Computed values

VRuBi in F-43m by TASK → effective mass of electrons 0.58 mₑ
ordered Cs1.5Rb0.5CuP in Pm by r2SCAN+D3(BJ) → effective mass of electrons 0.41 mₑ
HgSr2As2 in Cmc21 by r2SCAN+D4+SOC → effective mass of electrons 0.09 mₑ
ordered Y2Se1.5S0.5Te in C2 by GLLB-SC → effective mass of electrons 0.41 mₑ
ordered NaAl0.5Ga0.5Te2 in I-42m by r2SCAN-L → effective mass of electrons 0.29 mₑ
Mg3STe2 in Imm2 by BEEF-vdW → effective mass of electrons 0.21 mₑ
Ga4Pb3BaO10 in P1 by r²SCAN → effective mass of electrons 0.88 mₑ
ordered Cd0.4Mg0.6S0.6Se0.4 in Imm2 by PBEsol → effective mass of electrons 0.18 mₑ
Ba4N2FCl in R-3m by LDA → effective mass of electrons 0.57 mₑ
WAlLuO6 in P312 by PBEsol → effective mass of electrons 1.10 mₑ
ordered RbKSe0.5S0.5 in Pmn21 by r2SCAN+D3(BJ)-ATM → effective mass of electrons 0.30 mₑ
ZnTa2N4 in Fd-3m by HSE06 → effective mass of electrons 0.25 mₑ
Ba3P2O2S6 in P-3m1 by r2SCAN+rVV10 → effective mass of electrons 0.51 mₑ
Zn6SSe2Te3 in P3m1 by GLLB-SC → effective mass of electrons 0.13 mₑ
AgScBa2O4 in P4/mmm by r²SCAN → effective mass of electrons 1.54 mₑ
Pb3MgS2Se2 in R3m by HSEsol → effective mass of electrons 0.24 mₑ
NbZnLaCaO6 in P1 by HSE06 (remark: doubtful) → effective mass of electrons 1.50 mₑ
RbAgCaH4 in I4mm by BLYP → effective mass of electrons 1.19 mₑ
PdBaO3 in P63mc by r²SCAN → effective mass of electrons 1.46 mₑ
YAgSe2 in C2 by PBEsol → effective mass of electrons 0.47 mₑ
SnPb4S4Se in R3m by r2SCAN+rVV10 (remark: doubtful) → effective mass of electrons 0.13 mₑ
Al2Ga2In3P7 in R3m by r²SCAN → effective mass of electrons 0.15 mₑ
AgZnSbO4 in I-4 by r²SCAN → effective mass of electrons 0.30 mₑ
Cd2Al2O5 in Ima2 by PBEsol → effective mass of electrons 0.26 mₑ